Calculated properties

Compound & System & Method & Remark & Result \\
\hline
organosilica glass (SiCOH) with Si:CH3 = 3:2 (model composition Si27C18O45H54) & reaction Si-CH3 + HF → Si-F + CH4 of one molecule with one Si-CH3 bond, at one 1.83 Å bond picked as typical, with the attacked Si bonded to 3 O and 1 C, and the leaving C to 3 H and 1 Si at angles of 110°, 110° and 113° to the bond & PBE0-D3(BJ) on r2SCAN+rVV10 geometries & the same calculation in r2SCAN+rVV10 missed its lab check on reaction energies; the glass is a bond-switching model & reaction energy E_rxn (w.r.t. the isolated molecule and bare glass, by-product outgassed, negative if downhill) -1.40 eV \\
the reaction SiCl* + H* → HCl* + Si* on Si-terminated C49-TiSi2(021) (axes a < c < b) & - & optB88-vdW//rev-vdW-DF2 & not checked against measurements & reaction energy for separately adsorbed reactants and products 1.40 eV \\
the reaction Ni(EtCp)* + H* → Ni* + EtCpH* on Ni/Si-terminated NiSi(111) & EtCpH: 1-ethylcyclopentadiene & rev-vdW-DF2 & this method puts whole depositions too far uphill & reaction energy for separately adsorbed reactants and products 0.18 eV \\
*NH3 → *NH2 + *H on NH*-precovered Mo(110), 7.1 NH* nm⁻² & 1.12 nm² cell & optB88-vdW//rev-vdW-DF2 & not checked against measurements; the layer rearranges into a lower form than its reference; the layer has a lower arrangement that the search missed; the search may have missed a lower arrangement of the layer & reaction energy for separately adsorbed reactants and products -0.82 eV \\
elementary step H2O* + Cl* → HCl* + OH* on Rh(111) & - & RPBE//rev-vdW-DF2 & not checked against measurements & reaction energy for separately adsorbed reactants and products 1.52 eV \\
AlH2* → AlH* + H* on Al/Sc-terminated Al3Sc(111) & - & RPBE//rev-vdW-DF2 & this method puts whole depositions too far uphill & reaction energy for separately adsorbed reactants and products -0.10 eV \\
dissociation of SiHF* into SiH* and F* on Si-terminated hexagonal MoSi2(10-11) & - & r2SCAN+rVV10//rev-vdW-DF2 & not checked against measurements & reaction energy for separately adsorbed reactants and products -0.22 eV \\
the reaction CH3N* → CH2N* + H* on Al-terminated RuAl(100) & - & optB88-vdW//rev-vdW-DF2 & not checked against measurements & reaction energy for separately adsorbed reactants and products 0.21 eV \\